Simulation summary

Compound, Space group, Case, Functional, Remark, Result
anatase TiO2, I41/amd, -2% biaxial strain in the (001) plane, WC, -, strain-induced change in total energy 8.076 meV/atom; avg. in-plane stress (+ = tension) -5.423 GPa
tetragonal Au5Al, "P4/mmm, no. 123", -0.8% equibiaxial strain in (001), GGA-PBEsol, doubtful, strain-induced change in total energy 0.952 meV/atom
orthorhombic Mg3P2O8, "Cmce, no. 64", -2% equibiaxial strain in (001), r²SCAN, -, strain-induced change in total energy 7.487 meV/atom; avg. in-plane stress (+ = tension) -5.985 GPa
orthorhombic Ge2Si7C, "Imm2, no. 44", applied [010]–[100] shear of +4.5%, MACE-MPA-0 (machine-learned potential), -, strain-induced change in total energy 3.341 meV/atom; shear stress 1.274 GPa
zircon ScVO4, -, +3% equibiaxial strain in (110), r²SCAN, -, strain-induced change in total energy 13.71 meV/atom; avg. in-plane stress (+ = tension) 6.204 GPa
monoclinic Cd4HgS4Te, "Cm, no. 8", -0.8% equibiaxial strain in (001), Stillinger-Weber (force field), -, strain-induced change in total energy 1.143 meV/atom; avg. in-plane stress (+ = tension) -0.858 GPa
tetragonal CSe2, "P4_2/mnm, no. 136", applied [110]–[001] shear of +2.25%, PBEsol+D3, -, strain-induced change in total energy 0.276 meV/atom; shear stress 0.128 GPa
Hf2Ni4ZnGa, P-3m1, -0.8% uniaxial strain along [1-100], PET-OMat-S (machine-learned potential), -, strain-induced change in total energy 0.484 meV/atom; uniaxial stress (tension positive) -1.375 GPa
tetragonal Ir12Co2Ni, "I4/m, no. 87", -0.8% equibiaxial strain in (001), MACE-MPA-0 (machine-learned potential), -, strain-induced change in total energy 3.307 meV/atom; avg. in-plane stress (+ = tension) -4.862 GPa
CdAs2, I4122, -0.8% biaxial strain in the (100) plane, r²SCAN, -, strain-induced change in total energy 0.637 meV/atom; avg. in-plane stress (+ = tension) -0.465 GPa
tetragonal CoB, "I4_1/amd, no. 141", -0.5% equibiaxial strain in (001), r²SCAN, -, strain-induced change in total energy 0.599 meV/atom; avg. in-plane stress (+ = tension) -2.568 GPa
tetragonal TiNb2WCo2, "I4mm, no. 107", -1.5% equibiaxial strain in (001), SevenNet-0 (machine-learned potential), -, strain-induced change in total energy 2.085 meV/atom; avg. in-plane stress (+ = tension) -1.444 GPa